{"formula": "rhombohedral CrRuF6", "sg": "R-3, no. 148", "xc": "r2SCAN+U", "electron mass (in the ab plane) [m_e]": 24, "electron mass (along c) [m_e]": 42}
{"formula": "hexagonal Ru9Al3B8", "sg": "P-62m, no. 189", "xc": "DFT (r2SCAN)", "reflectance (450 nm) [%]": 48, "reflectance (550 nm) [%]": 47, "reflectance (633 nm) [%]": 47, "reflectance (650 nm) [%]": 47}